r2SCAN+U predicts that CrMo8O27 (space group Ama2) has a rigidity modulus of 36 GPa and a Young's modulus (Y) of 83 GPa.